We ran ωB97X-D3(BJ) on the gas-phase protonolysis TS for Ni(CH2CHCH2)2 + CH3SH → Ni(CH2CHCH2)(CH3S) + CH3CHCH2 (singlet path) and found that its r_H–C (forming bond) is 1.45 Å and its Mayer bond order between the bond-forming H and C atoms is 0.42.

When the product complex of the gas-phase protolysis Pt(CH3)3Cp + HBr → Pt(CH3)3Br + CpH (singlet) is calculated with ωB97X-D3(BJ), the r(H–C) for the bond made in the reaction is 1.10 Å and the H-C Mayer bond order (bond formed by the reaction) is 0.92.

When the product complex of the gas-phase protolysis InCp + HCl → InCl + CpH (singlet) is calculated with ωB97X-D3(BJ), the r(H–C) for the bond made in the reaction is 1.11 Å and the H-C Mayer bond order (bond formed by the reaction) is 0.92.

When the transition state of the gas-phase protolysis Al(CH3CH(CH3)O)(CH3)2 + N2H4 → Al(CH3CH(CH3)O)(NH2NH)(CH3) + CH4 (singlet path) is calculated with ωB97X-D3(BJ), the r_H–C (forming bond) is 1.42 Å and the Mayer bond order between the bond-forming H and C atoms is 0.45.